According to RPBE on r2SCAN geometries, the recoil ejection of MoBr from the surface of initially adsorbate-free Mo(110) slab with Br added at an areal density of 1.2 nm⁻² (kick along the outward normal to the group MoBr as a whole with ligands that it shared with its neighbours, which has 10 Mo-Mo and 2 Br-Mo bonds to the surface and whose Mo lies 2.09 Å below the highest atom, 0.84 nm² cell at 0 K) (remark: the same calculation in r2SCAN missed its lab check on differences between elements' cohesive energies) has a rigid separation energy of neutral MoBr from the surface (no atoms relaxed) of 7.53 eV.

According to DFT-r2SCAN, the recoil ejection of Hf from the surface of hydroxylated monoclinic HfO2(-111), with 2.3 terminal OH and 2.3 bridging OH per nm², then modified (OH replaced by F: 3.1 per nm²) (kick along the outward normal to the Hf atom, which has 6 Hf-O and 1 Hf-F bonds to the surface and lies 2.01 Å below the highest atom, 1.31 nm² cell at 0 K) (remark: not checked against measurements) has a frozen-geometry removal energy E_rem of neutral Hf of 25.50 eV.